Simulation summary

Calculations on the fluorine-chlorine pair (F_O–Cl_O) in monoclinic ZrO₂ (P2₁/c) (charge -1, spin 1/2, on the O site with 3 Zr at a mean 2.09 Å and the O site with 3 Zr at a mean 2.09 Å, about C1 symmetry, nucleus: Cl with 4 Zr at 2.41 to 3.04 Å, 1 F at 2.64 Å and 3 O at 2.64 to 2.76 Å, part of the defect, 2.49 Å from the atom with the most spin) with HSE (remark: this charge is never the stable one; the isotropic part lacks core polarization; in a test radical the isotropic part was over 25% off the all-electron value) yield a principal ³⁵Cl hyperfine value (smallest in size) of 0.28 MHz, a principal ³⁵Cl hyperfine value (middle in size) of -0.88 MHz and a principal ³⁵Cl hyperfine value (largest in size) of -1.72 MHz.